First-principles data

Cu on Zn's site next to In on Zn's site in wurtzite ZnO in P63mc (charge +1, spin 1/2, about C1 symmetry, nucleus: O with 2 Zn at 1.99 Å, 1 In at 2.03 Å and 1 Cu at 2.14 Å, 2.14 Å from the atom with the most spin) was studied in DD-PBE0 on HSE06 geometries, where its quadrupole coupling eQVzz/h of ¹⁷O equals -2.18 MHz and its net spin on the atom (in its Voronoi cell) equals 0.003 electrons.
Phosphorus replacing nitrogen neighboring iron replacing gallium in wurtzite gallium(III) nitride (minimum-energy configuration at every charge state) was studied in DD-r2SCAN (remark: not checked against measurements), where its transition level above valence band (+1/0) equals 1.12 eV, its pressure coefficient of the transition level's height above the valence band (+1/0) equals 9 meV/GPa and its pressure coefficient of the transition level's depth below the conduction band (+1/0) equals 28 meV/GPa.
Cl2 adsorbed on aminated monoclinic HfO2(001), with 3.8 bridging NH2 and 3.8 bridging OH per nm² (coverage 0.95 per nm², reacted: split into Cl (on Hf) and Cl (on N), 1 Cl-Cl bond opened) was studied in rev-vdW-DF2//r2SCAN+rVV10 (remark: not checked against measurements; the surface is metastable, as it has a lower form; other products may be lower), where its reactive adsorption energy from the gas (negative if exothermic) equals -1.19 eV.
Within PBEsol ΔSCF on r2SCAN+rVV10 geometries, a C atom (bonded to 3 H and Zn) of intact adsorbed ZnMe2 on pristine Mo(110) (adsorbate coverage of 0.89 per nm²) (remark: not checked against measurements; at best metastable, as a reacted form is lower) is found to have a core-level C 1s binding-energy shift (relative to C bonded to 3 H and Zn in gaseous ZnMe2, after adding the adsorbate-free surface's work function) of -1.58 eV.
a C dangling bond back-bonded to three Si atoms near the interface of SiO2 on the polar (0001) and (000-1) faces of 4H-SiC (0.8 Å into the 4H-SiC from interface 2, the C face, (000-1), of 4H-SiC against SiO2, total charge 0, reaction: C• + NH3 → C-NH2 + H) was studied in DFT (r2SCAN) (remark: one path at one site in one model; only H's modes are counted; not checked against measurements), where its zero-point correction to the forward barrier (with hydrogen) equals -0.232 eV, its zero-point correction to the forward barrier (with deuterium) equals -0.164 eV, its zero-point correction to the reverse barrier (with hydrogen) equals 0.063 eV, its zero-point correction to the reverse barrier (with deuterium) equals 0.045 eV, its zero-point correction to the reaction energy (with hydrogen) equals -0.296 eV and its zero-point correction to the reaction energy (with deuterium) equals -0.209 eV.
the reaction SiH3CH3* → CH3* + SiH3* on Co/Si-terminated CoSi(100) precovered with 20.5 Co per nm² (1.17 nm² cell) was studied in harmonic transition-state theory on optB88-vdW//rev-vdW-DF2 (remark: the same calculation in rev-vdW-DF2 missed its lab check on clean surfaces' barriers; a pose with a barely broken bond is lower; an adsorbed state may be short-lived; it may split as it lands; the path may rise further; only an estimate, as no saddle converged; further bonds break past the saddle), where its log10 of the forward rate constant in s⁻¹ (200 °C) equals 9.2, its log10 of the forward rate constant in s⁻¹ (300 °C) equals 9.7 and its log10 of the forward rate constant in s⁻¹ (400 °C) equals 10.1.
Antimony replacing titanium in pentatitanium trisilicide (Ti5Si3) in P63/mcm (energetically preferred site among the inequivalent ones) was studied in optB86b-vdW on r2SCAN geometries (remark: not checked against measurements), where its solution energy (against bulk Sb and bulk Ti) equals 2.63 eV.
Within DFT (r2SCAN), Zn2SnO4 (P4122) with Ge on 12.5% of the Sn sites (1.5×10²¹ cm⁻³) (periodic array of neutral dopants, at the undoped r2SCAN lattice, no spin-orbit coupling) (remark: not checked against measurements) is found to have a number of free carriers per dopant in the host's bands of 0.00.
Within r2SCAN+rVV10, the etch step ClF(g) → Cl (on the site's neighbour Si and a further Si) + F (on the site's own Si), with the surface's Si-Si parted, and Si-Cl formed (the first reaction of ClF near the Si-Si dimer bond of (*Si)2(*SiCl)SiCl) on Si(100)-(2×1), with one Cl on each dimer atom (1.18 nm² cell) (remark: this method missed its lab check on barriers; a ligand bridges two atoms, which the equation doesn't show; a state is metallic, and so sensitive to the k-mesh; another bond may react more easily) is found to have a reverse barrier of 3.16 eV.
Within LC-ωPBE-D3(BJ)/SMD//B3LYP-D4, the reaction Si(OH)2(CH3)2 + HF → CH4 + SiF(OH)2(CH3) in aqueous solution (pure water as a continuum only, non-dissociated solutes at 1 mol/L) (remark: checked against only a few measurements; the continuum hydrates HF too weakly) is found to have a Gibbs energy of reaction at 25 °C of -138.5 kJ/mol.
Rhodium replacing tin in rutile stannic oxide (charge 0, spin 1/2, about D2h symmetry, nucleus: Rh with 6 O at 1.97 to 2.01 Å, part of the defect and with the most spin) was studied in PBEsol on HSE06 geometries, where its net spin on the atom (in its Voronoi cell) equals 0.588 electrons.
The model's 6 O atoms bonded to two Zr and one Pt in the amorphous ZrO2 in a stack of amorphous ZrO2 between Pt(111) electrodes was studied in PBEsol on r2SCAN geometries (remark: atoms' shifts narrowly missed their lab check; one small model of the interface; the shift's zero is unsure by a few tenths of an eV), where its mean initial-state O 1s binding-energy shift (relative to the mean line 3 to 5.5 Å from the metal in the amorphous ZrO2) equals 0.60 eV, its lowest initial-state O 1s binding-energy shift (relative to the mean line 3 to 5.5 Å from the metal in the amorphous ZrO2) equals 0.50 eV and its highest initial-state O 1s binding-energy shift (relative to the mean line 3 to 5.5 Å from the metal in the amorphous ZrO2) equals 0.71 eV.
Within r2SCAN on HSE06 geometries, Ti on Al's site next to Zn on Al's site in wurtzite AlN in P63mc (charge +1, spin 1/2, about Cs symmetry, nucleus: Ti with 4 N at 1.89 to 1.93 Å, part of the defect, 4.95 Å from the atom with the most spin) (remark: not checked against measurements) is found to have a quadrupole coupling eQVzz/h of ⁴⁷Ti of 11.8 MHz.
Be on Ga's site next to interstitial Li in beta-Ga2O3 in C2/m (in its lowest form at each charge) was studied in DD-r2SCAN (remark: not checked against measurements), where its transition level above valence band (+1/0) equals 1.28 eV, its pressure coefficient of the transition level's height above the valence band (+1/0) equals -5 meV/GPa and its pressure coefficient of the transition level's depth below the conduction band (+1/0) equals 50 meV/GPa.
Pt_i migration in monoclinic zirconium dioxide in P21/c (path: the lowest for long-range travel along one line, charge +2) was studied in DFT (r2SCAN) (remark: a rival form or path lies close; not checked against measurements), where its migration volume (positive if pressure raises the barrier) equals 5.9 Å³, its slope of the migration barrier with tensile biaxial strain in the (001) plane equals -19 meV/% and its slope of the migration barrier with tensile strain under uniaxial stress along [100] equals 116 meV/%.
Mn at the coincidence interface between Ir(111) and bilayer graphene (one solute atom in 0.83 nm², cells matched 13:16 at the surfaces, in-plane twist 13.9°, graphene strains -0.5% and -0.5%) was studied in r2SCAN+rVV10 (remark: the same calculation in r2SCAN missed its lab check; an idealized interface, with no sites tried inside the graphene), where its Rice-Wang change in the work of separation per solute atom (negative if embrittling) (solute on the graphene fracture surface) equals 4.23 eV and its change in the work of separation per area (solute on the graphene fracture surface) equals 0.82 J/m².
Within rev-vdW-DF2, a 5-layer stack of H-MoTe2 in AbA BcB AbA CaC AbA stacking (stacking listed bottom to top, anions in uppercase) (remark: not checked against measurements) is found to have a lattice constant (fixed at the lone layer's) of 3.523 Å, an electrostatic potential step (vacuum above minus below) of 0.6 mV and an out-of-plane 2D polarization (positive upward) of 0.005 pC/m.
Vacancy-assisted beryllium migration in dimolybdenum carbide (Mo2C) in Pbcn (on the Mo site, paired with a V_Mo, axes a < c < b) was studied in PBEsol on r2SCAN geometries (remark: the same calculation in r2SCAN missed its lab check), where its activation energy of diffusion at a fixed vacancy concentration equals 2.18 eV.
Within ωB97M-V/SMD//B3LYP-D4, H3O⁺-mediated Si–O bond hydrolysis in Si(CH3)2(OH)–OH (low-k SiCOH cluster model) in aqueous solution (extra explicit waters: 3, etchant: 1 M, mechanism: associative) (remark: this method missed its lab check; probably too high, as the hydronium must stay beside the bond) is found to have a gas-phase electronic part of the Gibbs energy barrier at 25 °C of -58.3 kJ/mol, a continuum solvation part of the Gibbs energy barrier at 25 °C of 56.3 kJ/mol, a zero-point part of the Gibbs energy barrier at 25 °C of 19.7 kJ/mol, a thermal enthalpy part of the Gibbs energy barrier at 25 °C of -3.3 kJ/mol and an entropic (-TΔS) part of the Gibbs energy barrier at 25 °C of 59.4 kJ/mol.
Within r2SCAN ΔSCF on r2SCAN+rVV10 geometries, a Mo atom (bonded to O and 4 Cl, and to Si and Co of the surface) of intact adsorbed MoOCl4 on clean Si-Co-Si trilayer-terminated CoSi2(111) (adsorbate coverage of 0.91 per nm²) (remark: not checked against measurements; partly dissociated, with a bond stretched by over 18%; at best metastable, as a reacted form is lower; about the mean of a spin-split line; less sure for a transition metal in a compound) is found to have a core-level Mo 3d5/2 binding-energy shift (relative to Mo bonded to O and 4 Cl in gaseous MoOCl4, after adding the adsorbate-free surface's work function) of -6.33 eV, an initial-state part of the Mo 3d5/2 shift (relative to Mo bonded to O and 4 Cl in gaseous MoOCl4, after adding the adsorbate-free surface's work function) of -2.94 eV and a final-state (screening) part of the Mo 3d5/2 shift (relative to Mo bonded to O and 4 Cl in gaseous MoOCl4, after adding the adsorbate-free surface's work function) of -3.39 eV.
Within TASK, regular Ge-Ge bond near the GeO2/Ge(001) interface (0.8 Å into the Ge from interface 2, at a site bonded to 3 Ge + 1 O) (remark: one site in one model; shallow levels aren't counted) is found to have a stable charge across the gap of Ge of 0.00 e.
Within transition-state theory on HSE06-D3(BJ)//r2SCAN+rVV10, the etch step (*Ge)GeF3 + Br(g) → *Ge• + GeBrF3(g) (Br• breaking the last Ge-Ge back bond; once the site has reacted with 2 F2) on Ge(110) whose top-layer Ge atoms each carry one F (1.36 nm² surface cell) (remark: this method missed its lab check on barriers; semilocal DFT tends to lower or remove radicals' barriers; without the halogen atom's spin-orbit coupling) is found to have a log10 of the rate of crossing the barrier in s⁻¹ (from the gas at 1 Torr, per free site, 25 °C) of 0.1, a log10 of the rate of crossing the barrier in s⁻¹ (from the gas at 1 Torr, per free site, 250 °C) of 1.8 and a log10 of the rate of crossing the barrier in s⁻¹ (from the gas at 1 Torr, per free site, 600 °C) of 2.7.
Within optB88-vdW//rev-vdW-DF2, the reaction Al(C2H5)2* + CuCl* → Al(C2H5)2Cl* + Cu* on Al/Cu-terminated η2-CuAl(001) (axes b < c < a) (remark: the same calculation in rev-vdW-DF2 missed its lab check; the path's real top is probably higher; only an estimate, as no saddle converged) is found to have an activation barrier from the separately adsorbed reactants of 0.51 eV.
B_i migration in dinickel silicide (Ni2Si) in Pnma was studied in RPBE on rescaled r2SCAN geometries (remark: not checked against measurements; reaching this path from the most stable site may cost more), where its migration barrier for diffusion in three dimensions (without zero-point energy) equals 0.83 eV and its migration barrier for diffusion in three dimensions (with zero-point energy from r2SCAN) equals 0.80 eV.
inward S diffusion at the FM Co(0001) surface (2.1 S/nm², surface → subsurface (2.15–4.3 Å), most stable sites) was studied in r2SCAN+rVV10 on rescaled rev-vdW-DF2 geometries (remark: not checked against measurements; the saddle leads to a state with a displaced host atom), where its overall barrier (without zero-point energy) equals 4.82 eV.
Within ωB97M-V//r2SCAN+rVV10, the reaction Al(CO)* + CO(g) → Al(CO)2* at a top Al atom (originally bonded to 6 F) on 6-fold site of α-AlF3(01-12) (1.92 nm² surface cell) (remark: not checked against measurements; a state may be metastable) is found to have a reaction energy of the ligand's uptake of 2.00 eV.
P-site Te at the 90° In-core Shockley partial in indium(III) phosphide (InP) in F-43m (Burgers vector 1/6⟨112⟩, line along ⟨110⟩, glide plane (111), core structure: glide set, with the double-period reconstruction, one defect per 16.7 Å of line) was studied in DFT (r2SCAN) (remark: this method missed its lab check in Si; includes the potential of a charged line, which depends on the cell), where its binding energy to the dislocation (positive if they attract, charge +1) equals 0.54 eV.
A Zn atom (bonded to 5 O; 3.71 Å from the defect) at an O vacancy (charge +2; the missing O was bonded to 2 In, 1 Ga and 1 Zn; nearest metals Zn at 2.3 Å, Ga at 2.3 Å, In at 2.4 Å, In at 2.4 Å and Zn at 3.7 Å) in a-InGaZnO4 model prepared by cooling at 3 K/ps was studied in LAK on r2SCAN geometries (remark: such values missed their lab check; a learned potential made the glass), where its quadrupole coupling C_Q of ⁶⁷Zn equals -14.9 MHz.
polar orthorhombic (Pca21) HfO2 with Sn on 6.25% of the cation sites ((111) film at +2% biaxial strain, one quasi-random Hf30Sn2O64 cell, lowest unconstrained path found for polarization reversal in 32 formula units) was studied in HSE06 on r2SCAN+rVV10 geometries (remark: not checked against measurements), where its switching barrier equals 51.5 meV per formula unit.
F⁻-mediated splitting of Ti(OH)3-OTi(OH)3 (TiO2 model cluster) at its Ti–O bond under aqueous conditions (+2 explicit H₂O, c(etchant) = 1 mol/L, metal first coordinates the entering group, alternative to the most favorable path found) was studied in ωB97M-V/C-PCM//B3LYP-D4 (remark: this method missed its lab check; the metal has fewer neighbors than in many solids, so may react far more easily than its film; the metal may hold too few waters; ωB97M-V's barriers on metals are below measured ones; forms with a further bridge, which can be much lower, were left out), where its Gibbs energy barrier at 25 °C (largest rise from the reactants or any minimum reached first) equals 52.9 kJ/mol.
An In atom (neighbours O at 2.13, 2.14, 2.15 and 2.20 Å; nearest metal Zn at 2.98 Å; 2.73 Å from the defect) with the most spin in its sphere at an O vacancy holding one H (charge 0; as H on metal; the missing O was bonded to 1 In and 3 Zn; nearest metals Zn at 1.9 Å, Zn at 2.2 Å, Zn at 2.2 Å, In at 2.7 Å and Zn at 3.1 Å) in amorphous In-Zn oxide (In:Zn = 1:5) was studied in DFT (r2SCAN) (remark: a learned potential made the glass; it may ionize in a larger cell; this form is never the stable one in HSE06), where its net s spin on the atom (in its PAW sphere) equals 0.076 electrons, its net p spin on the atom (in its PAW sphere) equals 0.058 electrons and its net d spin on the atom (in its PAW sphere) equals 0.009 electrons.
Al(N(CH3)2)2(C5H7O2)* → Al(N(CH3)2)2* + C5H7O2* on RuAl(110) (Al/Ru termination, C5H7O2 = acetylacetonate) (acac: acetylacetonate) was studied in RPBE//rev-vdW-DF2, where its energy of the transition state relative to the gas-phase reactant equals 0.64 eV.